HSE06 run on RuB(010) slab (#71), thickness t = 9.8 Å finished: N(E) within ~0.2 eV of EF = 0.280 states/eV per atom
LDA run on ZrMoN (P4/nmm) finished: N(E) within ~0.2 eV of EF = 0.442 states/eV per atom
HISS run on Sc6PAs5(010) slab (#12), thickness t = 11.4 Å finished: N(E) within ~0.2 eV of EF = 0.087 states/eV per atom
HSEsol run on Mg2Au4AgAl (R-3m), (11-20) surface, 6.8 Å film finished: N(E) within ~0.2 eV of EF = 0.319 states/eV per atom
MS0 run on LaTe2S (#63), two-dimensional (2D) nanosheet, thickness 1 layer finished: N(E) within ~0.2 eV of EF = 0.159 states/eV per atom
HSEsol run on Nb4InC2P(11-20) slab (#187), thickness t = 4.8 Å finished: N(E) within ~0.2 eV of EF = 0.429 states/eV per atom
PBEsol run on Ti3Al7 (C2/m), (110) surface, 3.7 Å film finished: N(E) within ~0.2 eV of EF = 0.836 states/eV per atom
HSE12s run on Pt6Ni5P(001) slab (#71), thickness t = 11.5 Å finished: N(E) within ~0.2 eV of EF = 0.301 states/eV per atom, spin polarization near the Fermi level = -11.92 %, maximum local spin moment = 1.683 μB
r2SCAN run on Ag2Cu7(110) slab (#139), thickness t = 7.7 Å finished: N(E) within ~0.2 eV of EF = 0.299 states/eV per atom
HSE06 run on CaSc2Pt3 (#123) finished: N(E) within ~0.2 eV of EF = 0.449 states/eV per atom
r²SCAN+SOC run on Mg2Pd4Sn3 (#12) finished: N(E) within ~0.2 eV of EF = 0.339 states/eV per atom
HSE06 run on HfTi5Ga6(001) slab (#71), thickness t = 11.9 Å finished: N(E) within ~0.2 eV of EF = 0.590 states/eV per atom
PBEsol run on Ca2LaRh(110) slab (#63), thickness t = 7.5 Å finished: N(E) within ~0.2 eV of EF = 0.922 states/eV per atom
r²SCAN+SOC run on Ba6IrPt (#148) finished: N(E) within ~0.2 eV of EF = 0.924 states/eV per atom
r2SCAN run on SrPdNiZn(11-20) slab (#160), thickness t = 8.5 Å finished: N(E) within ~0.2 eV of EF = 0.455 states/eV per atom
r2SCAN run on Co4ZnAl5 (P4/mmm), (110) surface, 6.0 Å film finished: N(E) within ~0.2 eV of EF = 0.691 states/eV per atom
PBEsol run on Co6PdNi (#156) finished: N(E) within ~0.2 eV of EF = 0.938 states/eV per atom, spin polarization near the Fermi level = -64.22 %, VRH shear modulus G = 103.1 GPa, Young's modulus (Voigt–Reuss–Hill average) = 269.3 GPa, elastic constant C11 = 382.7 GPa, elastic constant C12 = 180.7 GPa
r2SCAN run on AuGeP2(110) slab (#122), thickness t = 5.9 Å finished: N(E) within ~0.2 eV of EF = 0.598 states/eV per atom
r2SCAN run on V2Mo2C3(001) slab (#12), thickness t = 5.1 Å finished: N(E) within ~0.2 eV of EF = 0.539 states/eV per atom
PBEsol run on Co2ZnAl3(110) slab (#123), thickness t = 6.1 Å finished: N(E) within ~0.2 eV of EF = 0.658 states/eV per atom, maximum local spin moment = 0.388 μB
HSE12+SOC run on La2YSb2 (#127) finished: N(E) within ~0.2 eV of EF = 0.752 states/eV per atom
vdW-DF-cx run on Ti4C (R-3m) finished: N(E) within ~0.2 eV of EF = 1.149 states/eV per atom
HSE12s run on SrRuSi2 (#11) finished: N(E) within ~0.2 eV of EF = 0.349 states/eV per atom
r2SCAN run on NiBi2 (Pa-3), (001) surface, 9.7 Å film finished: N(E) within ~0.2 eV of EF = 0.526 states/eV per atom
r2SCAN run on BaAg2(11-20) slab (#191), thickness t = 7.2 Å finished: N(E) within ~0.2 eV of EF = 0.375 states/eV per atom
r2SCAN run on Au2Zn2In (P4/mbm), (100) surface, 7.8 Å film finished: N(E) within ~0.2 eV of EF = 0.333 states/eV per atom
SG4 run on K2MgCoH6 (#164) finished: N(E) within ~0.2 eV of EF = 0.291 states/eV per atom
MS0 run on Ta2Pd(100) slab (#69), thickness t = 12.7 Å finished: N(E) within ~0.2 eV of EF = 0.872 states/eV per atom
r2SCAN run on ZrAgAl, (100)-oriented slab, roughly 11 Å in thickness, outermost Ag sites occupied by Zn finished: N(E) within ~0.2 eV of EF = 0.508 states/eV per atom
PBEsol run on Ba3Ga4Si2(110) slab (#12), thickness t = 8.1 Å (remark: doubtful: the average over energy may be far from the value at the Fermi level itself, and can even change the other way) finished: N(E) within ~0.2 eV of EF = 0.663 states/eV per atom
HSE06 run on Hf2S(11-20) slab (#164), thickness t = 8.5 Å finished: N(E) within ~0.2 eV of EF = 0.376 states/eV per atom
LDA run on Zr4ZnGaC2(11-20) slab (#187), thickness t = 4.9 Å finished: N(E) within ~0.2 eV of EF = 0.904 states/eV per atom